## diffusion of the Si vacancy along the metastable form of the coincidence interface of C54 TiSi2(001) with N-terminated wurtzite AlN(000-1), matched at 4:9 surface cells, rotated by 0.1°, AlN strained by 2.5% and 1.9%, with a the shortest axis and c the longest
r2SCAN results
remark: this method missed its lab check; an idealized interface; the clean interface may be only metastable
segregation energy relative to the same defect in bulk TiSi2 (negative = favourable): -2.54 eV

## diffusion of the Ti vacancy along the (101) twin boundary in C54 TiSi2, with a the shortest axis and c the longest
RPBE results
remark: not checked against measurements
segregation energy relative to the same defect in bulk TiSi2 (negative = favourable): -0.55 eV

## diffusion of the Ti self-interstitial along the coincidence interface of C54 TiSi2(001) with two sheets of graphene, matched at 1:4 surface cells, rotated by 0.1°, graphene strained by -2.8% and -3.4%, with a the shortest axis and c the longest
rev-vdW-DF2 results
remark: the same calculation in r2SCAN missed its lab check; an idealized interface; the defect's lowest form includes an antisite, and might come apart
segregation energy relative to the same defect in bulk TiSi2 (negative = favourable): -3.47 eV

## diffusion of the Ti vacancy along the coincidence interface of C54 TiSi2(001) with Ru(0001), matched at 1:3 surface cells, rotated by 29.9°, Ru strained by 2% and 1.4%, with a the shortest axis and c the longest
PBEsol results
remark: the same calculation in r2SCAN missed its lab check; an idealized interface
segregation energy relative to the same defect in bulk TiSi2 (negative = favourable): -1.10 eV

## diffusion of the Ti self-interstitial along the coincidence interface of C54 TiSi2(001) with Si-terminated 3C-SiC(111), matched at 3:7 surface cells, rotated by 10.7°, SiC strained by 1.6% and 1%, with a the shortest axis and c the longest
r2SCAN results
remark: this method missed its lab check; an idealized interface; may depend on the cell's width; the defect's lowest form includes an antisite, and might come apart; not relaxed in its magnetic state
segregation energy relative to the same defect in bulk TiSi2 (negative = favourable): -2.15 eV

## diffusion of the Ti self-interstitial along the coherent interface of C54 TiSi2(001) with O-terminated α-quartz SiO2(0001), matched at 1:1 surface cells, rotated by 0.1°, SiO2 strained by -2.9% and -3.4%, with a the shortest axis and c the longest
r2SCAN results
remark: this method missed its lab check; an idealized interface; metastable, as the host can rebuild around the defect; not relaxed in its magnetic state
segregation energy relative to the same defect in bulk TiSi2 (negative = favourable): -3.07 eV